{"compound": "Rh–Tl pair (neutral atoms, isolated)", "system": "lowest state found, V(r)/(Z_1Z_2e²/4πε_0r)", "method": "scalar-relativistic r2SCAN", "remark": "not checked against measurements", "screening function at an interatomic distance of 0.9 Å": 0.00804, "screening function at an interatomic distance of 1 Å": 0.00566}
{"compound": "C–W pair (neutral atoms, isolated)", "system": "lowest state found, V(r)/(Z_1Z_2e²/4πε_0r)", "method": "scalar-relativistic r2SCAN", "remark": "not checked against measurements; lacks spin-orbit coupling, which matters here", "screening function at an interatomic distance of 0.8 Å": 0.0154, "screening function at an interatomic distance of 0.9 Å": 0.00984, "screening function at an interatomic distance of 1 Å": 0.00612, "screening function at an interatomic distance of 1.1 Å": 0.00356, "screening function at an interatomic distance of 1.2 Å": 0.00178, "screening function at an interatomic distance of 1.3 Å": 0.000521}
{"compound": "an isolated pair of neutral Br and Ag atoms", "system": "lowest electronic state found, the interaction energy over the bare nuclei's repulsion", "method": "scalar-relativistic r2SCAN", "remark": "not checked against measurements", "screening function at an interatomic distance of 0.3 Å": 0.126, "screening function at an interatomic distance of 0.35 Å": 0.0993, "screening function at an interatomic distance of 0.4 Å": 0.0804, "screening function at an interatomic distance of 0.45 Å": 0.0640, "screening function at an interatomic distance of 0.5 Å": 0.0508, "screening function at an interatomic distance of 0.6 Å": 0.0338}
{"compound": "B–N pair (neutral atoms, isolated)", "system": "lowest state found, V(r)/(Z_1Z_2e²/4πε_0r)", "method": "scalar-relativistic r2SCAN", "remark": "not checked against measurements", "screening function at an interatomic distance of 0.05 Å": 0.731, "screening function at an interatomic distance of 0.07 Å": 0.658, "screening function at an interatomic distance of 0.1 Å": 0.569, "screening function at an interatomic distance of 0.125 Å": 0.507, "screening function at an interatomic distance of 0.15 Å": 0.451, "screening function at an interatomic distance of 0.2 Å": 0.355}
{"compound": "Mo–I pair (neutral atoms, isolated)", "system": "lowest state found, V(r)/(Z_1Z_2e²/4πε_0r)", "method": "scalar-relativistic r2SCAN", "remark": "not checked against measurements", "screening function at an interatomic distance of 0.8 Å": 0.0159, "screening function at an interatomic distance of 0.9 Å": 0.0114, "screening function at an interatomic distance of 1 Å": 0.00833, "screening function at an interatomic distance of 1.1 Å": 0.00613, "screening function at an interatomic distance of 1.2 Å": 0.00452, "screening function at an interatomic distance of 1.3 Å": 0.00332}
{"compound": "C–Ca pair (neutral atoms, isolated)", "system": "lowest state found, V(r)/(Z_1Z_2e²/4πε_0r)", "method": "scalar-relativistic r2SCAN", "remark": "not checked against measurements", "screening function at an interatomic distance of 0.35 Å": 0.164, "screening function at an interatomic distance of 0.4 Å": 0.135, "screening function at an interatomic distance of 0.45 Å": 0.114, "screening function at an interatomic distance of 0.5 Å": 0.0969, "screening function at an interatomic distance of 0.6 Å": 0.0694, "screening function at an interatomic distance of 0.7 Å": 0.0470}
{"compound": "O–Pt pair (neutral atoms, isolated)", "system": "lowest state found, V(r)/(Z_1Z_2e²/4πε_0r)", "method": "scalar-relativistic r2SCAN", "remark": "not checked against measurements; lacks spin-orbit coupling, which matters here", "screening function at an interatomic distance of 0.8 Å": 0.0141, "screening function at an interatomic distance of 0.9 Å": 0.00914, "screening function at an interatomic distance of 1 Å": 0.00577, "screening function at an interatomic distance of 1.1 Å": 0.00342, "screening function at an interatomic distance of 1.2 Å": 0.00177, "screening function at an interatomic distance of 1.3 Å": 0.000647}
{"compound": "He–Re pair (neutral atoms, isolated)", "system": "lowest state found, V(r)/(Z_1Z_2e²/4πε_0r)", "method": "scalar-relativistic r2SCAN", "remark": "not checked against measurements; lacks spin-orbit coupling, which matters here", "screening function at an interatomic distance of 1.2 Å": 0.00470, "screening function at an interatomic distance of 1.3 Å": 0.00346, "screening function at an interatomic distance of 1.4 Å": 0.00270, "screening function at an interatomic distance of 1.5 Å": 0.00224, "screening function at an interatomic distance of 1.6 Å": 0.00173, "screening function at an interatomic distance of 1.8 Å": 0.00112}
{"compound": "Sc–Cs pair (neutral atoms, isolated)", "system": "lowest state found, V(r)/(Z_1Z_2e²/4πε_0r)", "method": "scalar-relativistic r2SCAN", "remark": "not checked against measurements", "screening function at an interatomic distance of 0.25 Å": 0.174, "screening function at an interatomic distance of 0.3 Å": 0.134, "screening function at an interatomic distance of 0.35 Å": 0.106, "screening function at an interatomic distance of 0.4 Å": 0.0854, "screening function at an interatomic distance of 0.45 Å": 0.0702, "screening function at an interatomic distance of 0.5 Å": 0.0578}
{"compound": "Nb–I pair (neutral atoms, isolated)", "system": "lowest state found, V(r)/(Z_1Z_2e²/4πε_0r)", "method": "scalar-relativistic r2SCAN", "remark": "not checked against measurements", "screening function at an interatomic distance of 0.8 Å": 0.0160, "screening function at an interatomic distance of 0.9 Å": 0.0115, "screening function at an interatomic distance of 1 Å": 0.00846, "screening function at an interatomic distance of 1.1 Å": 0.00628, "screening function at an interatomic distance of 1.2 Å": 0.00466, "screening function at an interatomic distance of 1.3 Å": 0.00346}
{"compound": "W–Ir pair (neutral atoms, isolated)", "system": "lowest state found, V(r)/(Z_1Z_2e²/4πε_0r)", "method": "scalar-relativistic r2SCAN", "remark": "not checked against measurements", "screening function at an interatomic distance of 1 Å": 0.00348}
{"compound": "an isolated pair of neutral Ag and Ir atoms", "system": "lowest electronic state found, the interaction energy over the bare nuclei's repulsion", "method": "scalar-relativistic r2SCAN", "remark": "not checked against measurements", "screening function at an interatomic distance of 0.4 Å": 0.0619, "screening function at an interatomic distance of 0.45 Å": 0.0482, "screening function at an interatomic distance of 0.5 Å": 0.0382, "screening function at an interatomic distance of 0.6 Å": 0.0250, "screening function at an interatomic distance of 0.7 Å": 0.0167, "screening function at an interatomic distance of 0.8 Å": 0.0111}
{"compound": "an isolated pair of neutral Pd atoms", "system": "lowest electronic state found, the interaction energy over the bare nuclei's repulsion", "method": "scalar-relativistic r2SCAN", "remark": "not checked against measurements", "screening function at an interatomic distance of 0.8 Å": 0.0150, "screening function at an interatomic distance of 0.9 Å": 0.0101, "screening function at an interatomic distance of 1 Å": 0.00696, "screening function at an interatomic distance of 1.1 Å": 0.00489, "screening function at an interatomic distance of 1.2 Å": 0.00341, "screening function at an interatomic distance of 1.3 Å": 0.00236}
{"compound": "Br–Au pair (neutral atoms, isolated)", "system": "lowest state found, V(r)/(Z_1Z_2e²/4πε_0r)", "method": "scalar-relativistic r2SCAN", "remark": "not checked against measurements", "screening function at an interatomic distance of 0.8 Å": 0.0120, "screening function at an interatomic distance of 0.9 Å": 0.00830, "screening function at an interatomic distance of 1 Å": 0.00567, "screening function at an interatomic distance of 1.1 Å": 0.00387, "screening function at an interatomic distance of 1.2 Å": 0.00264, "screening function at an interatomic distance of 1.3 Å": 0.00178}
{"compound": "Cr–Re pair (neutral atoms, isolated)", "system": "lowest state found, V(r)/(Z_1Z_2e²/4πε_0r)", "method": "scalar-relativistic r2SCAN", "remark": "not checked against measurements", "screening function at an interatomic distance of 0.3 Å": 0.115, "screening function at an interatomic distance of 0.35 Å": 0.0895, "screening function at an interatomic distance of 0.4 Å": 0.0695, "screening function at an interatomic distance of 0.45 Å": 0.0545, "screening function at an interatomic distance of 0.5 Å": 0.0433, "screening function at an interatomic distance of 0.6 Å": 0.0282}
{"compound": "an isolated pair of neutral Rb and Rh atoms", "system": "lowest electronic state found, the interaction energy over the bare nuclei's repulsion", "method": "scalar-relativistic r2SCAN", "remark": "not checked against measurements", "screening function at an interatomic distance of 0.7 Å": 0.0238, "screening function at an interatomic distance of 0.8 Å": 0.0168, "screening function at an interatomic distance of 0.9 Å": 0.0115, "screening function at an interatomic distance of 1 Å": 0.00781, "screening function at an interatomic distance of 1.1 Å": 0.00530, "screening function at an interatomic distance of 1.2 Å": 0.00360}
{"compound": "V–Fe pair (neutral atoms, isolated)", "system": "lowest state found, V(r)/(Z_1Z_2e²/4πε_0r)", "method": "scalar-relativistic r2SCAN", "remark": "not checked against measurements; r2SCAN's free V atom has a configuration that isn't the lowest in CCSD(T)", "screening function at an interatomic distance of 0.8 Å": 0.0142, "screening function at an interatomic distance of 0.9 Å": 0.00907, "screening function at an interatomic distance of 1 Å": 0.00564, "screening function at an interatomic distance of 1.1 Å": 0.00331, "screening function at an interatomic distance of 1.2 Å": 0.00173, "screening function at an interatomic distance of 1.3 Å": 0.000738}
{"compound": "Mg–Sb pair (neutral atoms, isolated)", "system": "lowest state found, V(r)/(Z_1Z_2e²/4πε_0r)", "method": "scalar-relativistic r2SCAN", "remark": "not checked against measurements", "screening function at an interatomic distance of 0.2 Å": 0.247, "screening function at an interatomic distance of 0.25 Å": 0.190, "screening function at an interatomic distance of 0.3 Å": 0.151, "screening function at an interatomic distance of 0.35 Å": 0.123, "screening function at an interatomic distance of 0.45 Å": 0.0810, "screening function at an interatomic distance of 0.5 Å": 0.0663}
{"compound": "He–Au pair (neutral atoms, isolated)", "system": "lowest state found, V(r)/(Z_1Z_2e²/4πε_0r)", "method": "scalar-relativistic r2SCAN", "remark": "not checked against measurements", "screening function at an interatomic distance of 0.8 Å": 0.0182, "screening function at an interatomic distance of 0.9 Å": 0.0125, "screening function at an interatomic distance of 1 Å": 0.00857, "screening function at an interatomic distance of 1.1 Å": 0.00583, "screening function at an interatomic distance of 1.2 Å": 0.00397, "screening function at an interatomic distance of 1.3 Å": 0.00273}
{"compound": "P–Hg pair (neutral atoms, isolated)", "system": "lowest state found, V(r)/(Z_1Z_2e²/4πε_0r)", "method": "scalar-relativistic r2SCAN", "remark": "not checked against measurements", "screening function at an interatomic distance of 2 Å": 0.000150, "screening function at an interatomic distance of 2.2 Å": 4.68e-05, "screening function at an interatomic distance of 2.4 Å": -9.59e-06, "screening function at an interatomic distance of 2.6 Å": -2.76e-05}
{"compound": "B–Nb pair (neutral atoms, isolated)", "system": "lowest state found, V(r)/(Z_1Z_2e²/4πε_0r)", "method": "scalar-relativistic r2SCAN", "remark": "not checked against measurements", "screening function at an interatomic distance of 0.125 Å": 0.404, "screening function at an interatomic distance of 0.15 Å": 0.350, "screening function at an interatomic distance of 0.2 Å": 0.273, "screening function at an interatomic distance of 0.25 Å": 0.221, "screening function at an interatomic distance of 0.3 Å": 0.180, "screening function at an interatomic distance of 0.35 Å": 0.144}
{"compound": "Tc–Ta pair (neutral atoms, isolated)", "system": "lowest state found, V(r)/(Z_1Z_2e²/4πε_0r)", "method": "scalar-relativistic r2SCAN", "remark": "not checked against measurements; r2SCAN's free Tc atom has a configuration that isn't the lowest in CCSD(T); lacks spin-orbit coupling, which matters here", "screening function at an interatomic distance of 1.8 Å": -0.000165, "screening function at an interatomic distance of 2 Å": -0.000223}
{"compound": "an isolated pair of neutral Ca and Mn atoms", "system": "lowest electronic state found, the interaction energy over the bare nuclei's repulsion", "method": "scalar-relativistic r2SCAN", "remark": "not checked against measurements", "screening function at an interatomic distance of 0.5 Å": 0.0668, "screening function at an interatomic distance of 0.6 Å": 0.0444, "screening function at an interatomic distance of 0.7 Å": 0.0281, "screening function at an interatomic distance of 0.8 Å": 0.0185, "screening function at an interatomic distance of 0.9 Å": 0.0129, "screening function at an interatomic distance of 1 Å": 0.00901}
{"compound": "Ti–Au pair (neutral atoms, isolated)", "system": "lowest state found, V(r)/(Z_1Z_2e²/4πε_0r)", "method": "scalar-relativistic r2SCAN", "remark": "not checked against measurements; r2SCAN's free Ti atom has a configuration that isn't the lowest in CCSD(T)", "screening function at an interatomic distance of 1.6 Å": 0.000554, "screening function at an interatomic distance of 1.8 Å": 0.000127, "screening function at an interatomic distance of 2 Å": -0.000105, "screening function at an interatomic distance of 2.2 Å": -0.000226}
{"compound": "Fe–As pair (neutral atoms, isolated)", "system": "lowest state found, V(r)/(Z_1Z_2e²/4πε_0r)", "method": "scalar-relativistic r2SCAN", "remark": "not checked against measurements", "screening function at an interatomic distance of 2 Å": -0.000328}
{"compound": "C–O pair (neutral atoms, isolated)", "system": "lowest state found, V(r)/(Z_1Z_2e²/4πε_0r)", "method": "scalar-relativistic r2SCAN", "remark": "not checked against measurements", "screening function at an interatomic distance of 0.6 Å": 0.0547, "screening function at an interatomic distance of 0.7 Å": 0.0244, "screening function at an interatomic distance of 0.8 Å": 0.00476, "screening function at an interatomic distance of 0.9 Å": -0.00726, "screening function at an interatomic distance of 1 Å": -0.0141}
{"compound": "Pb–Bi pair (neutral atoms, isolated)", "system": "lowest state found, V(r)/(Z_1Z_2e²/4πε_0r)", "method": "scalar-relativistic r2SCAN", "remark": "not checked against measurements", "screening function at an interatomic distance of 1 Å": 0.00465, "screening function at an interatomic distance of 1.1 Å": 0.00327}
{"compound": "Co–Te pair (neutral atoms, isolated)", "system": "lowest state found, V(r)/(Z_1Z_2e²/4πε_0r)", "method": "scalar-relativistic r2SCAN", "remark": "not checked against measurements", "screening function at an interatomic distance of 0.3 Å": 0.129, "screening function at an interatomic distance of 0.35 Å": 0.102, "screening function at an interatomic distance of 0.4 Å": 0.0814, "screening function at an interatomic distance of 0.45 Å": 0.0658, "screening function at an interatomic distance of 0.5 Å": 0.0524, "screening function at an interatomic distance of 0.6 Å": 0.0335}
{"compound": "an isolated pair of neutral Rb and Pt atoms", "system": "lowest electronic state found, the interaction energy over the bare nuclei's repulsion", "method": "scalar-relativistic r2SCAN", "remark": "not checked against measurements; lacks spin-orbit coupling, which matters here", "screening function at an interatomic distance of 1.8 Å": 0.000147, "screening function at an interatomic distance of 2 Å": -1.37e-05, "screening function at an interatomic distance of 2.2 Å": -8.56e-05}
{"compound": "Tl–Tl pair (neutral atoms, isolated)", "system": "lowest state found, V(r)/(Z_1Z_2e²/4πε_0r)", "method": "scalar-relativistic r2SCAN", "remark": "not checked against measurements; lacks spin-orbit coupling, which matters here", "screening function at an interatomic distance of 2 Å": 0.000103, "screening function at an interatomic distance of 2.2 Å": 2.88e-05, "screening function at an interatomic distance of 2.4 Å": -7.71e-06, "screening function at an interatomic distance of 2.6 Å": -2.46e-05}
{"compound": "Al–Cd pair (neutral atoms, isolated)", "system": "lowest state found, V(r)/(Z_1Z_2e²/4πε_0r)", "method": "scalar-relativistic r2SCAN", "remark": "not checked against measurements", "screening function at an interatomic distance of 1.8 Å": 0.000851, "screening function at an interatomic distance of 2 Å": 0.000376, "screening function at an interatomic distance of 2.2 Å": 0.000101, "screening function at an interatomic distance of 2.4 Å": -4.79e-05, "screening function at an interatomic distance of 2.6 Å": -0.000118}
{"compound": "Ta–W pair (neutral atoms, isolated)", "system": "lowest state found, V(r)/(Z_1Z_2e²/4πε_0r)", "method": "scalar-relativistic r2SCAN", "remark": "not checked against measurements; lacks spin-orbit coupling, which matters here", "screening function at an interatomic distance of 1.8 Å": -2.53e-05, "screening function at an interatomic distance of 2 Å": -8.91e-05}